Computed values

SrTiPt<sub>2</sub>Al (I-4m2), Hg<sub>Al</sub>, substituted fraction x = 1/5 by DFT (LDA) (remark: doubtful: it includes the strain energy of another functional's geometry) -> substitutional energy 1.22 eV
scandium bromide (ScBr<sub>3</sub>), O<sub>Br</sub> in a sheet, substituted fraction x = 1/24 by r2SCAN+rVV10 (remark: doubtful: it includes the strain energy of another functional's geometry) -> substitutional energy 0.74 eV
ordered Ga<sub>0.5</sub>Al<sub>1.5</sub>NP (P3m1), Zn<sub>Ga</sub>, substituted fraction x = 1/4 by r2SCAN+D3(BJ) -> substitutional energy 0.28 eV
wolframite-type magnesium tungstate, vanadium dopant on a Mg site, substituted fraction x = 1/4 by DFT-r2SCAN -> substitutional energy 1.57 eV
trinickel silicide (Ni<sub>3</sub>Si) (Pm-3m), Zn<sub>Ni</sub>, substituted fraction x = 1/24 by optB86b-vdW (remark: doubtful: it includes the strain energy of another functional's geometry) -> substitutional energy 0.46 eV
Ta<sub>3</sub>Mo<sub>2</sub> (R-3m), Zr<sub>Ta</sub> (next to 7 Mo and 7 Ta), substituted fraction x = 1/21 by BEEF-vdW (remark: doubtful: it includes the strain energy of another functional's geometry) -> substitutional energy 0.55 eV
Y<sub>5</sub>Zr<sub>3</sub>N<sub>8</sub> (R-3m), Ta<sub>Zr</sub>, substituted fraction x = 1/6 by DFT-HSE06 -> substitutional energy 1.81 eV
BaCaPtAl (R3m), K<sub>Ba</sub>, substituted fraction x = 1/7 by PET-MAD-S 1.6 (machine-learned potential) -> substitutional energy 0.72 eV
InGa<sub>2</sub>Al<sub>4</sub>N<sub>7</sub> (R3m), Se<sub>N</sub> (site 5 of 7), substituted fraction x = 1/21 by MACE-MPA-0 (machine-learned potential) -> substitutional energy 2.83 eV
SnGe<sub>11</sub> (P1), Sb<sub>Ge</sub> (site 9 of 11), substituted fraction x = 1/33 by optPBE-vdW (remark: doubtful: it includes the strain energy of another functional's geometry) -> substitutional energy 0.58 eV
PtN2 (Pa-3), Y substituting for Pt, 1 in 8 by PET-OMat-S (machine-learned potential) -> substitutional energy -2.03 eV
TiCu<sub>2</sub> (P6/mmm), Nb<sub>Ti</sub>, substituted fraction x = 1/9 by DFT (LDA) (remark: doubtful: it includes the strain energy of another functional's geometry) -> substitutional energy 0.24 eV